DFT results

Crystal; System; Method; Outward normal displacement of As at t = 13.31 fs [Å]; Outward normal displacement of As at t = 26.93 fs [Å]; Outward normal displacement of As at t = 46.17 fs [Å]; Outward normal displacement of As at t = 65.87 fs [Å]; Outward normal displacement of As at t = 91.4 fs [Å]; Outward normal displacement of As at t = 119.95 fs [Å]
bare In0.5Ga0.5As(110); recoil ejection of As from the surface, kick 25° from the outward normal at a random open azimuth to the As atom, which has 2 As-In and 1 As-Ga bonds to the surface and is outermost, 1.46 nm² cell at 0 K, one trajectory after a recoil of 7.719 eV; r2SCAN molecular dynamics; 0.53; 1.01; 1.57; 2.04; 2.56; 3.05